cubic AlH6NaSr (F-43m) was studied in DFT (r2SCAN), where its E_form equals -0.39 eV atom⁻¹.